crystal; symmetry; system; functional; remark; result
monoclinic HfO2; P21/c; Sr on Hf's site next to a vacancy of O, charge +1, spin 1/2, on the O site with 3 Hf at a mean 2.08 Å, about C1 symmetry, nucleus: Hf with 7 O at 2.05 to 2.19 Å, 2.06 Å from the atom with the most spin; DFT-HSE06; "this charge is never the stable one; the isotropic part lacks core polarization"; "¹⁷⁷Hf HFC principal value A_ii (lowest in magnitude) -23.9 MHz; intermediate-magnitude principal value of the ¹⁷⁷Hf hyperfine tensor -25.7 MHz; ¹⁷⁷Hf A-tensor eigenvalue of largest magnitude -26.6 MHz"
Nb(110) slab, initially bare, with S surface coverage of 3.3 atoms per square nanometre; -; 0.92 nm² cell; r²SCAN+rVV10; -; "initial-state mean Bader charge of the surface niobium atoms that go on to bond 1 added S -0.10 e; mean QTAIM (Bader) atomic charge of surface Nb in the modified surface, 1 added S attached 0.21 e; d_bb(Nb–Nb), mean over intact back bonds, before modification, surface Nb bonded to 1 added S 2.827 Å; post-modification average Nb–Nb back-bond distance (unbroken bonds) at surface Nb sites with 1 added S 2.835 Å"
reaction [Y(HSO4)(H2O)8]²⁺ ⇌ [Y(SO4)(H2O)7]⁺ + H2O + H⁺ in aqueous solution; -; ligand, in any protonation state: sulfate; ωB97M-V/C-PCM//B3LYP-D4 with no outer waters and a literature proton hydration energy; the same calculation in ωB97M-V/SMD missed its lab check; dissociation constant (pKa, 25 °C) -8.7
RhSi; Pnma; V_Si–Br complex, Br next to 6 Rh and 4 Si; RPBE on rescaled r²SCAN geometries; "not checked against measurements; the lowest interstitial has a host atom off its site, which may take a high barrier to reach; the small cell strains the interstitial, raising its energy"; "interstitial Br–vacancy binding energy without zero-point correction (positive = attractive) 4.87 eV; E_b(Br–vacancy) for interstitial Br (positive = bound, incl. r²SCAN ZPE) 4.87 eV"
reaction Rh(CH2CHCHCH2)(Cp)* → Rh(CH2CHCHCH2)* + (Cp)* on Rh(111) precovered with 5.7 NH per nm²; -; 1.57 nm² cell; harmonic transition-state theory on optB88-vdW//rev-vdW-DF2; "the same calculation in rev-vdW-DF2 missed its lab check on clean surfaces' barriers; may be too fast, as any rise to the separated fragments isn't counted"; log10 of the unblocked reaction probability per gas-surface encounter at 300 °C (no blocking by the layer) 0.0
amorphous SiO2 surface with OH at an areal density of 4.1 nm⁻²; -; "Br atom (in AlBr; bonded to Al) of the adsorbed product of the step O-H* + O-AlBr2* → (O)2AlBr* + HBr (earlier: AlBr3 monomer binds at O-H and loses Br as HBr), coverage 0.69 per nm²"; r²SCAN+rVV10; "one small patch, and a learned potential made the glass; the surface is metastable, as it has a lower form; the product may have lower forms"; "Br–Al bond length 2.27 Å; vertical offset Δz from the highest non-H atom of the pre-adsorption surface 1.9 Å"
MgO; -; substitutional Ge on the Mg site (Ge_Mg), net spin 1 μB at charge +1 and 0 μB at charge 0; HSE06 + one-dimensional multiphonon theory; "one charge is never the lowest (negative U); from an extrapolated curve; other routes probably dominate; such values missed their lab check badly, and real capture can be far faster"; "electron-capture cross section of the +1 charge state at 300 K, direct multiphonon process 8.3e-15 cm²; electron-capture cross section of the +1 charge state at 150 K, direct multiphonon process 1.1e-14 cm²; electron-capture cross section of the +1 charge state at 450 K, direct multiphonon process 1e-14 cm²; electron capture coefficient C_n at 300 K by direct multiphonon capture, initial charge state +1 1.6e-07 cm³/s; apparent activation energy for thermally activated electron capture, from σ_n(T) near 300 K, capture at charge +1 0.00 eV"
GaP; -; substitutional Pd on the Ga site (Pd_Ga), charge 0, spin 3/2, about Td symmetry, nucleus: Ga with 4 P at 2.36 Å, 7.7 Å from the atom with the most spin, mean of 12 alike; DD-PBE0 on HSE06 geometries; "the ground state is unsure; the isotropic part lacks core polarization"; "⁶⁹Ga isotropic hyperfine coupling 3.84 MHz; ⁶⁹Ga anisotropic hyperfine parameter b (A∥ = a + 2b) 0.54 MHz"